{"formula": "rhombohedral NiYScSiO6", "sg": "R3, no. 146", "xc": "DFT-LDA", "remark": "doubtful: it includes the strain energy of another functional's geometry", "energy of mixing ΔE_mix (reference states: NiY2SiO6 and NiSc2SiO6, both in space group R-3) [meV atom⁻¹]": 6.137}